DFT results

Ru₂Ni₃ [Immm, No. 71]
functional: DFT (r2SCAN)
average DOS within approximately ±0.2 eV of the Fermi level: 1.218 states/eV per atom

Pb3Hg5S7Se [P3m1]
functional: PET-OMat-S (machine-learned potential)
mean atomic volume: 30.6 Å³/atom

ordered SnS₁.₅Se₀.₅ [P-1, No. 2], -2.4% biaxial strain in the (001) plane
functional: PET-MAD-S 1.6+D3(BJ) (machine-learned potential)
mean atomic volume: 23.1 Å³/atom

RuO₂ (ruthenium(IV) oxide) [Pa-3, No. 205]
functional: DFT (r2SCAN)
bulk modulus: 311 GPa
observed: bulk modulus = 399 GPa (cubic Pa-3)